Formula	Case	Theory	Remark	one-third of the trace of the ¹H hyperfine tensor [MHz]	¹H A-tensor principal value (smallest by absolute value) [MHz]	¹H hyperfine interaction along the principal axis of second-strongest coupling [MHz]	¹H hyperfine interaction along the principal axis of strongest coupling [MHz]
amorphous InGaZnO4 of low density (4.75 g/cm³)	H atom (neighbours In at 1.76 Å (which has 4 O), Zn at 1.93 Å (3 O); nearest O at 2.67 and 2.92 Å) at an O vacancy holding one H (charge 0; as H on metal; the missing O was bonded to 1 In, 1 Ga and 1 Zn; nearest metals In at 2.1 Å, Zn at 2.1 Å, Ga at 3.0 Å, Ga at 3.5 Å and Zn at 3.7 Å)	r2SCAN	not checked against measurements; a learned potential made the glass; this form is never the stable one in HSE06	4.0	2.9	3.0	6.2
a-Ga-Zn-O (cation ratio Ga:Zn = 2:1)	H atom (neighbours Ga at 1.66 Å (which has 3 O), Ga at 1.79 Å (3 O); nearest O at 2.52 and 2.67 Å) at an O vacancy holding one H (charge 0; as H on metal; the missing O was bonded to 3 Ga; nearest metals Ga at 1.7 Å, Ga at 2.0 Å, Ga at 2.0 Å, Zn at 3.5 Å and Ga at 3.5 Å)	HSE06 on r2SCAN geometries	not checked against measurements; a learned potential made the glass; this form is never the stable one in HSE06	130	118	120	153
a-In-Ga-O (cation ratio In:Ga = 1:5)	H atom (neighbours Ga at 1.72 Å (which has 4 O), In at 1.84 Å (4 O); nearest O at 2.38 and 2.42 Å) at an O vacancy with one H 3.9 Å away (charge 0; as H on metal; the missing O was bonded to 1 In and 2 Ga; the metals nearest to the vacant site are Ga at 1.8 Å, In at 1.8 Å, Ga at 2.3 Å, In at 3.3 Å and Ga at 3.5 Å)	LAK on r2SCAN geometries	not checked against measurements; a learned potential made the glass; this form is never the stable one in HSE06	2.6	1.7	2.0	4.1
amorphous In-Ga-Zn oxide (In:Ga:Zn = 3:1:1)	H atom (neighbours Zn at 1.73 Å (which has 3 O), In at 1.98 Å (5 O); nearest O at 2.72 and 2.83 Å) at an O vacancy holding one H (charge 0; as H on metal; the missing O was bonded to 2 In and 2 Zn; nearest metals Zn at 1.9 Å, In at 2.3 Å, In at 2.3 Å, Zn at 2.5 Å and Zn at 3.1 Å)	LAK on r2SCAN geometries	not checked against measurements; a learned potential made the glass; it may ionize in a larger cell; this form is never the stable one in HSE06	78.1	74.0	76.1	84.2